Computed values

LiAgScAlSe₄ (Aem2, no. 39); PET-MAD-S 1.6 (machine-learned potential); volume 25.6 Å³ per atom
TiCo₂Si₆ (P-3m1, no. 164), (11-20) biaxial strain, ε = -3%; PBEsol; volume 13.4 Å³ per atom
Zr3Te2 (I4/mmm), -1.5% biaxial strain in the (001) plane; r²SCAN+D3(BJ); volume 24.9 Å³ per atom
Nb₄Ag₃Au₅ (I4mm, no. 107); r²SCAN; volume 17.6 Å³ per atom